DFT results

O5ReSc2 in No. 85 | MACE-MPA-0 (machine-learned potential) (remark: doubtful: the cell is unstable against strain in DFT) | elastic constant C44: 14.91 GPa | Poisson's ratio (Hill average): 0.375 | longitudinal speed of sound in a polycrystal: 5.103 km/s | transverse speed of sound in a polycrystal: 2.280 km/s | elastic Debye temperature: 339.1 K
Zn2HgSeTe2 in I-4m2 | PET-OMAD-S (machine-learned potential) | elastic constant C44: 28.80 GPa | Poisson's ratio (Hill average): 0.323 | longitudinal speed of sound in a polycrystal: 3.415 km/s | transverse speed of sound in a polycrystal: 1.746 km/s | elastic Debye temperature: 191.7 K
HfO6SnZn2 in No. 146 | SevenNet-0 (machine-learned potential) | elastic constant C44: 66.97 GPa | Poisson's ratio (Hill average): 0.325 | longitudinal speed of sound in a polycrystal: 5.986 km/s | transverse speed of sound in a polycrystal: 3.051 km/s | elastic Debye temperature: 447.1 K
HgCd2SeTe2 in I-4m2 | WC | elastic constant C44: 19.02 GPa | Poisson's ratio (Hill average): 0.381 | longitudinal speed of sound in a polycrystal: 3.200 km/s | transverse speed of sound in a polycrystal: 1.402 km/s | elastic Debye temperature: 149.0 K